{"compound": "Ba2GaSbO6(100) surface", "space_group": "Fm-3m, cubic", "method": "r²SCAN", "remark": "may be polar", "γ_surf [J m-2]": 1.21}
{"compound": "Li3NiFeSc3O8", "space_group": "R-3m", "system": "neutral Ni vacancy, Ni-rich", "method": "r²SCAN+U", "formation energy [eV]": 0.28}
{"compound": "RbTlSr2TiNb2O10", "space_group": "Cc, monoclinic", "method": "r²SCAN", "mass density [g/cm3]": 5.87, "decomposition energy ΔEd (compound minus competing phases) [meV atom⁻¹]": 0, "cohesive energy (E_coh) [eV per atom]": 6.00}
{"compound": "CsRbSiTe3", "space_group": "C2/m, monoclinic", "method": "HSE", "calculated Eg^dir [eV]": 1.87}
{"compound": "Ti2AgC", "space_group": "R-3m, rhombohedral", "method": "r²SCAN", "bulk modulus B [GPa]": 128}
{"compound": "WP8O14", "space_group": "R-3m, rhombohedral", "system": "start: r²SCAN", "method": "GW (G₀W₀@r²SCAN)", "calculated band-gap energy [eV]": 4.59}
{"compound": "CaFe4(AsO4)2(SO4)4", "space_group": "Fddd", "system": "neutral O vacancy, O-rich", "method": "r²SCAN+rVV10", "formation energy [eV]": 2.04}
{"compound": "CsPrTeBr2", "space_group": "Pnma, orthorhombic", "method": "HSE", "remark": "4f levels left out", "calculated Eg^dir [eV]": 2.69}
{"compound": "LiSr3AlSb2Se2", "space_group": "P21/c", "method": "r²SCAN+rVV10", "net magnetic moment μ [Bohr magnetons per atom]": 0.00}
{"compound": "pyrochlore silver metaantimonate(331) surface", "method": "r²SCAN", "remark": "may be polar", "γ_surf [J m-2]": 1.33}
{"compound": "NiPt3Al6", "space_group": "P-3m1, trigonal", "method": "r²SCAN", "modulus of rigidity [GPa]": 86, "Young's modulus of elasticity [GPa]": 219}
{"compound": "PdV2F12", "space_group": "P21", "method": "r²SCAN+U+rVV10", "modulus of rigidity [GPa]": 13, "Young's modulus of elasticity [GPa]": 32}